Calculated properties

| Compound | Space group | System | Functional | net Bader charge of silver [e] | Local magnetic moment on Ag [Bohr magnetons] | Defect relaxation volume [Å³] | Shortest silver-nitrogen distance [Å] | Shortest silver-tantalum distance [Å] |
|---|---|---|---|---|---|---|---|---|
| Ta4N3 | I4/mmm | Ag on Ta's site, vacancy-ordered rock-salt structure, the lowest of the inequivalent sites | DFT (r2SCAN) | 0.04 | 0 | 3.5 | 2.38 | 2.73 |